Computed values

ωB97X-D3(BJ) gives gaseous W(C2Me2)(CO)5⁺ (doublet, cation of: (2-butyne)pentacarbonyltungsten) a minimum Hirshfeld spin population on a single CO ligand of 0.00 and a highest Hirshfeld spin population on one carbonyl ligand of 0.17.